formula & symmetry & system & method & distance from the Na atom to its nearest neighbour, N (charge +3) [Å] & displacement of the Na atom from the lattice site (charge +3) [Å] & distance from the Na atom to its nearest neighbour, N (charge 0) [Å] & displacement of the Na atom from the lattice site (charge 0) [Å] & distance from the Na atom to its nearest neighbour, N (charge -1) [Å] & displacement of the Na atom from the lattice site (charge -1) [Å] \\
\hline
Si2CN4 & Aea2 & Na on Si's site & DFT-HSE06 & 2.44 & 3.13 & 2.40 & 1.92 & 2.33 & 1.50 \\